- 4H-SiC, C-site S, 4H polytype, hexagonal (h) C site, neutral: DFT-PBEsol (remark: from a small supercell, whose images affect the defect strongly) S–Si distance to the 3 nearest Si neighbors 2.17 angstrom, force constant k of the S–Si stretch (3 nearest Si atoms) 8.9 eV/Å², 4th shortest S–Si interatomic distance 2.41 angstrom, S–Si stretching force constant for the 4th nearest Si atom 1.9 eV/Å²
- antipolar Pbca phase of Hf0.5Zr0.5O2 with 12.5% cation-site Nb and 6.25% anion-site N substitution, stress-free, one quasi-random Hf14Zr14Nb4O60N4 cell: DFT-PBEsol (remark: not checked against measurements) min(apc, bpc, cpc) 4.986 angstrom, intermediate edge length of the pseudocubic cell 5.051 angstrom, maximum pseudocubic lattice parameter 5.219 angstrom
- the gas-phase dissociation SnMe3(NC4H8) → SnMe2(NC4H8) + CH3, ligand: pyrrolidino: ωB97M-V//ωB97X-D3(BJ) (remark: not checked against measurements) bond dissociation energy at 0 K 2.86 eV
- beta-Ga2O3, defect pair of O-site C and O-site C, in its lowest form at each charge: DFT-r2SCAN (remark: its two charges lie on unlike sites or axes; not checked against measurements) transition level (−/+) above Ev 2.07 eV, pressure derivative of the (+1/-1) level position above the valence-band maximum 5 meV/GPa, d[EC − ε(+1/-1)]/dP 40 meV/GPa
- Ta/N co-substituted tetragonal Hf0.5Zr0.5O2 of space group P42/nmc, with Ta on 6.25% of cation sites and N on 3.12% of anion sites, stress-free, one quasi-random Hf15Zr15Ta2O62N2 cell: DFT-PBEsol (remark: the same calculation in r2SCAN+rVV10 missed its lab check) energy relative to the polar o-phase (Pca2_1) 51.1 meV per formula unit
- pristine W(110) compared with an amorphous Si3N4 surface carrying 4.3 NH2 and 4.3 NH groups per nm², initial uptake of bis(ethylbenzene)molybdenum after the inhibitor bis(dimethylamino)dimethylsilane (100 Pa; a layer with a one-molecule gap in each cell wherever it stays), precursor at 10 Pa: transition-state theory on optB88-vdW//r2SCAN+rVV10 (no better than guessing on published processes) (remark: r2SCAN+rVV10 missed its lab check on sticking probabilities; first steps on ideal surfaces, not a film's selectivity; one patch of a glass that a learned potential made; the slab has a lower form; this approach missed its lab check on selectivity; uptake on Si3N4 is rough; uptake on W(110) may be too high) log10 of the uptake selectivity for W(110) over Si3N4 (ratio of rates) at 150 °C 14.7, log10 of the uptake selectivity for W(110) over Si3N4 (ratio of rates) at 250 °C 13.2, log10 of the uptake selectivity for W(110) over Si3N4 (ratio of rates) at 350 °C 12.2
- Ir substituted at the Pd position in non-crystalline Pd80Si20, mean over sites: PBEsol on r2SCAN geometries (remark: not checked against measurements; a learned potential made the glass) energy of substitution with Ir and Pd chemical potentials taken from the bulk elements 0.85 eV
- bare Ir(111), ordered monolayer of the thiol C18H38S (R-SH → RS* + ½ H2, R = octadecyl), 4.49 molecules per nm², 2 per cell: rev-vdW-DF2 (remark: this kind of calculation missed its lab check) SAM thickness (uncoated surface's top atom to molecules' top atom, H atoms excluded) 19.7 angstrom
- gas-phase bond fission of AlH3 yielding AlH2 + H: PBE0-D3(BJ)//ωB97X-D3(BJ) (remark: not checked against measurements) bond dissociation energy at 0 K 3.37 eV
- silicon (100) surface in the 2×1 reconstruction with one hydrogen atom bonded to each dimer atom, Al atom (in C2H6Al; bonded to 2 C, and to Si of the surface) of the adsorbed product of the step Si-H* + AlMe3 → Si-AlMe2* + CH4, coverage 0.85 per nm²: r2SCAN ΔSCF on r2SCAN+rVV10 geometries (remark: its lab check passed, but had no case like this; its calibration, in a metal, may not carry over; the product may have lower forms) binding energy Eb of the aluminum 2p3/2 level with respect to the vacuum level of the surface without adsorbates (calibrated to one measured line) 78.05 eV
- anatase TiO2:Zn,H (1 Zn replacing Ti, 2 interstitial H, 8-formula-unit cell), lowest arrangement found, stress-free, space group P1, the ideal anatase cell's axes a ≤ b, single domain at 0 K and fixed strain: DFT (LDA) (remark: the same calculation in r2SCAN+rVV10 missed its lab check) mean static dielectric constant ε0 38.9, a-axis static dielectric constant 48.1, static κ along the b axis 46.9, static dielectric constant along c 21.9
- amorphous Ta2O5 with 4.7 OH per nm², reaction O-H* + AlMe2Cl → O-AlMeCl* + CH4 (first ligand exchange), 1.27 nm² cell: r2SCAN+rVV10 (remark: not checked against measurements; includes a rearrangement after desorption; one patch of a glass that a learned potential made) E_des of the gaseous product -0.69 eV
- bare Cu(111), reaction TaCl5 → TaCl4* + Cl* at a full inhibitor layer of aniline (bound by aniline → C6H6N* + ½ H2; 5.4 per nm²), 1.48 nm² cell: optB88-vdW//r2SCAN+rVV10 (remark: not checked against measurements; a surface atom is drawn up, over an unknown barrier; from a constrained structure, not a true saddle; its electronic state is in doubt) transition-state energy referenced to the reactants at infinite separation 1.87 eV, activation energy from the adsorbed state 2.40 eV, shift of the transition-state energy by the inhibitor, inhibited less uninhibited surface, each at its best site 2.64 eV
- the gas-phase dissociative ionization e⁻ + LaCl2(NEtMe) → LaCl2⁺ + NEtMe + 2 e⁻: B2GP-PLYP-D3(BJ)//ωB97X-D3(BJ) (remark: not checked against measurements) 0 K thermochemical limit for the reaction 9.75 eV
- cyclo[CH2CH2CH2CH2CH2CH2]/TiSi(210) (Si termination, b < c < a): RPBE//rev-vdW-DF2 (remark: the same calculation in rev-vdW-DF2 missed its lab check) Ead (negative = bound) 0.23 eV, formation energy ΔEf with respect to gaseous CH4 and H2 4.94 eV
- rock salt ZnO with Li on 4.17% of the cation sites and Ga on 4.17% of the cation sites, stress-free, one quasi-random Zn44Li2Ga2O48 cell: DFT-r2SCAN (remark: the same calculation in r2SCAN+rVV10 missed its lab check) total energy difference with respect to the wurtzite phase 185.0 meV per formula unit
- the gas-phase dissociative ionization e⁻ + SH(NEtMe) → SH + NEtMe⁺ (rearranged) + 2 e⁻: ωB97M-V//ωB97X-D3(BJ) (remark: not checked against measurements) 0 K thermochemical limit for the reaction 7.70 eV
- amorphous Si3N4 with 4.3 NH2 and 4.3 NH per nm², reaction N-H* + RuCp2 → N-Ru(C5H5)* + CpH (RuCp2 = bis(cyclopentadienyl)ruthenium), 1.16 nm² cell: r2SCAN+rVV10 (remark: its edge-sharing tetrahedra may be unusually reactive; one patch of a glass that a learned potential made; the slab has a lower form) Ru–N bond length of the newly formed bond in the product 1.96 angstrom
- Ge, substitutional Cu, charge -3, no free-carrier scattering, 1e20 defects/cm³: r2SCAN + T-matrix and Boltzmann transport (remark: this method missed its lab check on dopants that give free carriers; sensitive to a small gap between the defect's levels) phonon thermal conductivity at 300 K with the defect's mass mismatch but unchanged force constants 60.0 W/(m K), lattice thermal conductivity at 300 K with defect scattering from force-constant changes only 39.4 W/(m K)
- w-Al0.67Sc0.33N:(Hf,C) with Hf substituting 4.17% of cations and C substituting 4.17% of anions, stress-free, one quasi-random Al30Sc16Hf2C2N46 cell: DFT (LDA) (remark: the same calculation in r2SCAN+rVV10 missed its lab check) in-plane optical dielectric constant (perpendicular to c) 5.68, electronic contribution-only relative permittivity ε∞,33, 3 ∥ c 6.13
- a-Si3N4 (4.3 NH2/nm², 4.3 NH/nm²) vs. a-SiO2 (4.1 OH/nm²), initial uptake of bis(cyclopentadienyl)dihydridomolybdenum with no inhibitor, precursor at 10 Pa: transition-state theory on ωB97M-V//r2SCAN+rVV10 (no better than guessing on published processes) (remark: r2SCAN+rVV10 missed its lab check on sticking probabilities; first steps on ideal surfaces, not a film's selectivity; one patch of a glass that a learned potential made; the slab has a lower form; this approach missed its lab check on selectivity; uptake on SiO2 may be too high) log10[uptake rate on Si3N4 / uptake rate on SiO2] at 250 °C -15.6, log10[uptake rate on Si3N4 / uptake rate on SiO2] at 350 °C -13.3
- aqueous conversion of [TiO(SO4)(H2O)4] (octahedral, singlet, ligand bound by 1 sulfuryl O) to [Ti(SO4)(OH)2(H2O)3] (octahedral, singlet, ligand bound by 1 sulfuryl O), balanced by liquid water; ligand, in any protonation state: sulfate: ωB97M-V/SMD//B3LYP-D4 with 12 explicit outer waters and a learned potential's vibrations (remark: not checked against measurements; unsure by about 10 kJ/mol) standard free energy change ΔG° at 25 °C 11.0 kJ mol⁻¹
- TiN(001)/a-HfO2/TiN(001) stack with 5.2 extra O atoms per nm², O atom (bonded to 1 Ti at 1.90 Å and 2 Hf at 1.98 to 2.38 Å; 3.0 Å from the defect's centre; 2.3 Å into the amorphous HfO2 from the electrode's outer plane) at interstitial Cl (2.3 Å into the amorphous HfO2 from the electrode's outer plane) in a stack: r2SCAN ΔSCF (remark: atoms' shifts narrowly missed their lab check; one small model of the interface; the stack has a lower, rebuilt form; includes a wider rearrangement of the stack; the shift's zero is unsure by a few tenths of an eV) shift in the oxygen 1s core-electron binding energy from its mean between 3 and 5.5 Å from the metal in defect-free amorphous HfO2 -0.36 eV
- gaseous CBrI3, name: bromotriiodomethane: binary-encounter-Bethe (BEB) theory on Hartree-Fock orbitals with an ωB97M-V threshold (remark: not checked against measurements) total EI cross section (70 eV) 20.5 Å², total EI cross section (100 eV) 18.9 Å², total EI cross section (200 eV) 13.8 Å², total EI cross section (500 eV) 7.63 Å², total EI cross section (1000 eV) 4.51 Å²